DFT results

compound & symmetry & functional & reflectance (450 nm) [%] & reflectance (550 nm) [%] & reflectance (633 nm) [%] & reflectance (650 nm) [%] \\
\hline
Ga2Cu5Ni & P4/mmm & r2SCAN & 55 & 62 & 73 & 74 \\
Sn2Pd2Mg5 & Cmce & r2SCAN & 69 & 69 & 74 & 75 \\
Fe3V2Si & P63/mmc & r2SCAN & 57 & 56 & 57 & 57 \\
FeMn3Ta4 & Pmmm & r2SCAN & 59 & 58 & 57 & 57 \\
La2GaSb & Cmcm & r²SCAN+rVV10 & 43 & 41 & 44 & 43 \\
V4AuZnC2 & P-6m2 & r2SCAN & 55 & 59 & 58 & 57 \\
InAuPdSc & F-43m & r2SCAN & 34 & 41 & 63 & 66 \\
SnGa4In3 & Pmmn & r2SCAN & 86 & 85 & 85 & 85 \\
Bi2SnCd & I-42d & r²SCAN+rVV10 & 41 & 42 & 38 & 38 \\
Y4Ge2SeS & P2/m & r2SCAN & 33 & 33 & 37 & 38 \\
Ga3PtBa4 & Pmm2 & r2SCAN & 43 & 47 & 48 & 48 \\
Sc2TiInN & P4/mmm & r2SCAN & 51 & 52 & 47 & 47 \\